a free-standing (101) film of 8 cation layers cut from polar orthorhombic (Pca21) Hf0.5Zr0.5O2 (polar axis c, Hf and Zr in alternate planes, with 1 × (O replaced by 2 F) on each face per 37 Å² cell) was studied in r2SCAN+rVV10 (remark: not checked against measurements; includes the effect of the field from its faces' net charge; it may have no barrier to the lower form; only metastable), where its energy above the lowest structure found for this film equals 50 meV per cation.